First-principles data

According to DD-PBE0 on HSE06 geometries, a complex of a vacancy on the zinc sublattice and a silver dopant on a zinc site in zincite (ZnO) (charge +1, spin 1, about C1 symmetry, nucleus: Ag with 4 O at 1.89 to 2.25 Å, part of the defect, 4.67 Å from the atom with the most spin) (remark: transition-metal guests' couplings missed their lab check; the ground state is unsure) has an isotropic ¹⁰⁷Ag hf constant of 2.32 MHz and a silver-107 anisotropic hyperfine interaction parameter b (with A∥ = a + 2b) of -6.56 MHz.